SnGe6Si (space group Cm), In substitutional on Ge (site 4 of 12), on 1 of 36 sublattice sites; PBEsol; density of states within about 0.4 eV of the Fermi energy 0.101 states/eV per atom
PdAuIn2 (space group P4/mmm), Pt substitutional on Pd, on 1 of 8 sublattice sites; r2SCAN+rVV10; ΔE_sub 0.19 eV
AgNCO (space group Cmcm), Cr substituting for Ag, 12.5% Cr; PBEsol+DMFT; max. long-lived d moment (PM state) 4.634 μB; largest unscreened (instantaneous) d-shell local moment 4.675 μB
Ag2HgSiS4 (space group Pmn21); HSE06; theoretical bandgap energy 1.73 eV
CoNiCu4 (space group Cm); MACE-MPA-0 (machine-learned potential); atomic volume 11.6 Å³/atom
Ni7Si3 (100) (space group C2/m), thickness t = 11.9 Å; r2SCAN; average nearest-neighbor distance ⟨dNN⟩ 2.315 angstrom; distance between the top and bottom atomic planes of the slab 10.51 angstrom; minimum distance between any two atoms 2.280 angstrom
W4C3 (space group R-3m), neutral C self-interstitial, 28-atom supercell; r2SCAN; largest displacement of a host atom 0.157 angstrom
stannite-type Cu2HgSnTe4, Cd substitutional on Cu, on 1 of 8 sublattice sites; HSE06; ΔE_sub 0.11 eV
K2SiH6 (space group P-3m1); LDA; hole eff. mass (directional harmonic avg.) 0.850 m_e
V2In (space group I4/mmm); PET-OMAD-S (machine-learned potential); modulus of rigidity (Hill average) 68.94 GPa; polycrystalline Young's modulus (Hill) 177.1 GPa; elastic stiffness coefficient c11 204.3 GPa; elastic stiffness coefficient c12 133.3 GPa; elastic stiffness coefficient c13 87.77 GPa; elastic stiffness coefficient c33 208.4 GPa
Ti5Ta5Si6 (space group Amm2), neutral Ti-site vacancy (8-fold site), 32-atom supercell; r2SCAN+SOC; density of states within about 0.4 eV of the Fermi energy 0.656 states/eV per atom
W2Mo2S5Te3 (space group P3m1), Sb substituting for Te (site 3 of 3), 1 in 9; r2SCAN (remark: doubtful); total magnetization of the cell 0.250 μB; largest local magnetic moment (spin contribution) 0.040 μB
MgOsO4 (010) (space group Cmmm), thickness t = 9.7 Å; rev-vdW-DF2; work function 5.89 eV
BaAlSiH (space group P3m1); HSE06; median energy of optical transitions 3.565 eV
CrNi5 (110) (space group P4/mmm), thickness t = 8.6 Å; MEAM (force field); surface energy 1.92 J/m^2
Ti3VCo4 (space group P4/mmm), Mg substitutional on Ti (14-fold site), on 1 of 12 sublattice sites; r2SCAN; density of states within about 0.4 eV of the Fermi energy 0.598 states/eV per atom; spin polarization near EF 69.49 %; largest local magnetic moment (spin contribution) 1.389 μB